Computed values

* ZrPI (P3m1, No. 156): PET-MAD-S 1.6+D3(BJ) (machine-learned potential) formation energy -1.11 eV atom⁻¹
* Nb₂Ti₂ZrN₅ (R3m, No. 160): AM05 (remark: doubtful: it includes the strain energy of another functional's geometry) formation energy -1.73 eV atom⁻¹
* FeRuBi₂O₆ (C2/m, No. 12): SCAN (remark: doubtful: it includes the strain energy of another functional's geometry) formation energy -1.10 eV atom⁻¹
* TiVS2Se2 (P3m1): PBE+D3(BJ) formation energy -0.96 eV atom⁻¹
* TiZrPbSrO₆ (Pm, No. 6): SevenNet-l3i5 (machine-learned potential) formation energy -2.77 eV atom⁻¹
* MnZnTe2 (Pnnm): LDA formation energy 0.03 eV atom⁻¹
* SnZr₂HfS₈ (Cm, No. 8): r2SCAN+D3(BJ) formation energy -1.52 eV atom⁻¹
* GaIn₃BN₅ (R3m, No. 160): PET-OMat-S (machine-learned potential) formation energy 0.07 eV atom⁻¹
* Ca₅OTe₄ (I4/mmm, No. 139): SevenNet-l3i5 (machine-learned potential) formation energy -1.72 eV atom⁻¹
* AlScYN₃ (P3m1, No. 156): r2SCAN (remark: doubtful: it includes the strain energy of another functional's geometry) formation energy -1.68 eV atom⁻¹
* Sn₇Se₆Te (C2/m, No. 12): PET-OMat-S (machine-learned potential) formation energy -0.42 eV atom⁻¹
* niccolite (NiAs): MACE-MPA-0 (machine-learned potential) formation energy -0.29 eV atom⁻¹; vs experiment: formation enthalpy = -72 kJ/mol, or -0.373 eV/atom (hexagonal, 298 K)
* Hf₂SeTe₃ (Pm, No. 6): PET-MAD-S 1.6 (machine-learned potential) formation energy -1.14 eV atom⁻¹
* Zr2Si4C5Ge (P3m1): PET-MAD-S 1.6 (machine-learned potential) (remark: doubtful: it includes the strain energy of another functional's geometry) formation energy -0.10 eV atom⁻¹
* NbTiN₂ (Imma, No. 74): WC formation energy -1.78 eV atom⁻¹
* GaInLu₃N₅ (R3m, No. 160): SevenNet-l3i5 (machine-learned potential) formation energy -1.10 eV atom⁻¹